[r²SCAN] HfTi2Pt4Sb4 (#121), at 600 K: lattice contribution to the thermal conductivity = 4.7 W/mK, isotope-pure lattice thermal conductivity (LTC) = 4.7 W/mK, lattice thermal conductivity including grain-boundary scattering (100 nm grains) = 2.8 W/mK, thermal diffusivity due to phonons = 2.5 mm²/s, constant-volume heat capacity = 1.87 MJ/(m³ K), Cv-weighted anharmonic phonon linewidth as % of frequency = 1.1
[r2SCAN+rVV10] indium monotelluride (InTe) (#160), at 600 K: lattice contribution to the thermal conductivity = 2.3 W/mK, isotope-pure lattice thermal conductivity (LTC) = 2.3 W/mK, lattice thermal conductivity including grain-boundary scattering (100 nm grains) = 1.5 W/mK, thermal diffusivity due to phonons = 2.0 mm²/s, constant-volume heat capacity = 1.15 MJ/(m³ K), Cv-weighted anharmonic phonon linewidth as % of frequency = 2.9
[PBEsol+SOC] rock-salt LaTe (Fm-3m): Tc with μ* = 0.10 = 0.38 K, Tc with μ* = 0.16 = 0.00 K
[r2SCAN+rVV10] epsilon-gallium selenide, at 600 K: lattice contribution to the thermal conductivity = 8.0 W/mK, isotope-pure lattice thermal conductivity (LTC) = 8.2 W/mK, lattice thermal conductivity including grain-boundary scattering (100 nm grains) = 4.7 W/mK, thermal diffusivity due to phonons = 4.8 mm²/s, constant-volume heat capacity = 1.66 MJ/(m³ K), Cv-weighted anharmonic phonon linewidth as % of frequency = 1.7
[r2SCAN+U and HSE06] BiCrSnO6 (#102): frequency ω of the strongest infrared-active mode = 461 1/cm, infrared intensity IIR of the strongest IR-active phonon = 2103 km/mol, sum of IR intensities = 6951 km/mol, maximum polar-mode LO frequency ωLO = 712 1/cm
[HSE06+SOC] As5Te7I (#8): undoped Seebeck coefficient along the third-best conducting direction at 300 K = -360 μV/K, undoped Seebeck coefficient along the third-best conducting direction at 600 K = -138 μV/K, undoped Seebeck coefficient along the third-best conducting direction at 900 K = -122 μV/K
[r2SCAN+SOC] Y2Cu2O2TeSe (#99): undoped Seebeck coefficient at 900 K in the density-of-states scattering model = -680 μV/K
[r2SCAN+U] K3U2ZrO9 (#156): mean on-site force constant Φii of K = 42 N/m, mean on-site force constant Φii of U = 550 N/m, mean on-site force constant Φii of Zr = 298 N/m, mean on-site force constant Φii of O = 138 N/m
[r2SCAN+U+rVV10] tungsten(III) chloride (WCl3) (#1): vibrational contribution to the free energy at 50 K = 36 meV per atom, vibrational contribution to the free energy at 100 K = 32 meV per atom, vibrational contribution to the free energy at 200 K = 14 meV per atom, vibrational contribution to the free energy at 298 K = -15 meV per atom, vibrational contribution to the free energy at 600 K = -144 meV per atom, vibrational contribution to the free energy at 1000 K = -374 meV per atom
[r2SCAN+SOC] LiSr2Si3 (Fddd), electrons (remark: The undoped crystal's own electrons and holes change the coefficient by 10 μV/K or more up to 10²⁰ per cm³ at 300 K, up to 10²⁰ at 600 K and up to 10²¹ at 900 K, and the second set's often at heavier doping and lower temperature too. Those values, of which some even have their sign reversed, hang on the gap, and on giving electrons and holes the same relaxation time. r2SCAN usually makes a gap too narrow. HSE06 gives these bands no gap): maximum power factor per unit relaxation time (PF/τ) at 300 K = 12 ×10¹⁰ W/(m K² s), maximum power factor per unit relaxation time (PF/τ) at 600 K = 35 ×10¹⁰ W/(m K² s), maximum power factor per unit relaxation time (PF/τ) at 900 K = 45 ×10¹⁰ W/(m K² s)
[r²SCAN] CuPt-ordered GaAlAs2 (#160): maximum polar-mode LO frequency ωLO = 385 1/cm
[r²SCAN] SrGaTaO5 (#15): mean on-site force constant Φii of Sr = 118 N/m, mean on-site force constant Φii of Ga = 365 N/m, mean on-site force constant Φii of Ta = 498 N/m, mean on-site force constant Φii of O = 230 N/m
[r²SCAN] sodium niobate (NaNbO3) (#161): nearest-neighbour bond length d(Nb–O) = 1.89 Å, nearest-neighbour bond length d(Na–O) = 2.39 Å
[r²SCAN] Sr3Al2Ge2 (Immm): rms displacement u_rms of Sr along [100] at T = 298 K = 0.101 Å, root-mean-square displacement of strontium atoms along b at 298 K = 0.102 Å, root-mean-square displacement of strontium along the c axis at 298 K = 0.103 Å, rms displacement u_rms of Al along [100] at T = 298 K = 0.091 Å, root-mean-square displacement of aluminum atoms along b at 298 K = 0.118 Å, root-mean-square displacement of aluminum along the c axis at 298 K = 0.088 Å
[r2SCAN+rVV10] As2SO6 (#18) (remark: without LO-TO splitting): highest optical phonon frequency at Γ = 1297 1/cm
[r²SCAN] Rb2Al2Si3O10 (Fdd2), at 300 K: percentage ratio of third-order to harmonic forces under classical thermal sampling = 14, Γ_4ph as a percentage of Γ_total for heat-carrying phonons = 20, wave-like tunneling share of κL in percent = 44
[r2SCAN+U] Ba3CoSn2O9 (#164): vibrational contribution to the free energy at 50 K = 52 meV per atom, vibrational contribution to the free energy at 100 K = 50 meV per atom, vibrational contribution to the free energy at 200 K = 38 meV per atom, vibrational contribution to the free energy at 298 K = 17 meV per atom, vibrational contribution to the free energy at 600 K = -86 meV per atom, vibrational contribution to the free energy at 1000 K = -280 meV per atom
[r2SCAN+SOC] Cu2InAlSe4 (#121), holes (remark: The undoped crystal's own electrons and holes change the coefficient by 10 μV/K or more up to 10¹⁹ per cm³ at 600 K and up to 10¹⁹ at 900 K, and the second set's often at heavier doping and lower temperature too. Those values, of which some even have their sign reversed, hang on the gap, and on giving electrons and holes the same relaxation time. r2SCAN usually makes a gap too narrow. HSE06 gives these bands a gap of 1.14 eV): thermoelectric power at 900 K and a carrier density of 1e+18 cm⁻³ = -134 μV/K, thermoelectric power at 900 K and a carrier density of 1e+19 cm⁻³ = 209 μV/K, thermoelectric power at 900 K and a carrier density of 1e+20 cm⁻³ = 348 μV/K, thermoelectric power at 900 K and a carrier density of 1e+21 cm⁻³ = 178 μV/K
[r2SCAN+rVV10] Ba2OTe (#129), at 600 K: median group velocity of heat-carrying phonons along the direction of lowest thermal conductivity = 1.4 km/s, median τ of heat-carrying phonons along the direction of lowest κ = 5.0 ps
[r²SCAN] CaSnO3 (P21/c): dimensionless Fröhlich coupling strength for electrons = 1.79, polaronic binding energy of a conduction electron = 114 meV, polaron effective mass m*p (electron) = 0.53 mₑ, mean polar LO phonon energy = 62 meV
[r²SCAN] half-Heusler ScNiSb: Frohlich mass (hole) = 0.48 mₑ, Frohlich mass (electron) = 0.98 mₑ
[r2SCAN+rVV10] CaMg2BiAs (P3m1), at 600 K: ω at 50% κph accumulation = 41 1/cm, ω at 90% κph accumulation = 117 1/cm
[r2SCAN+rVV10] chalcopyrite ZnSiSb2: Zn RMS displacement per axis at 0 K = 0.049 Å, Si RMS displacement per axis at 0 K = 0.051 Å, Sb RMS displacement per axis at 0 K = 0.039 Å
[r²SCAN] YSc3O6 (P21/m), at 600 K: frequency below which phonons contribute 50% of κL in 100 nm grains = 114 1/cm, frequency below which phonons contribute 90% of κL in 100 nm grains = 310 1/cm